## lanthanum iron silicide (LaFeSi) (space group #129), La_Fe^{0}, 24 atoms per supercell
GGA-PBEsol results
density of states within about 0.4 eV of the Fermi level: 0.853 states/eV per atom
spin polarisation near the Fermi level: -4.63 %
net spin moment of the cell: 1.668 μB
largest spin moment on one atom: 0.620 μB

## Sn2SeSTe2, sheet
MACE-MPA-0 (machine-learned potential) results
formation energy: -0.23 eV/atom

## yttrium aluminum silicide (YAlSi) (space group #63), (110) face, d_slab = 7.4 Å
GGA-PBEsol results
surface energy: 1.60 J/m2

## W (space group Im-3m)
r²SCAN results
density of states within about 0.2 eV of the Fermi level: 0.391 states/eV per atom
mean Fermi velocity: 8.580 10⁵ m/s

## PtPdSi2 (space group Pmn21), (100) surface, 7.1 Å film
GGA-PBEsol results
density of states within about 0.2 eV of the Fermi level: 0.382 states/eV per atom

## LaIrCd intermetallic (space group #189)
PET-OMat-S (machine-learned potential) results
volume: 23.4 Å³/atom

## anti-K2NiF4-type Ca4As2O, (100) face, d_slab = 11.2 Å
WC results
electron affinity: 2.33 eV

## Sn2SiGeO8 (space group #71)
GGA-PBE results
electron effective mass: 0.21 m_e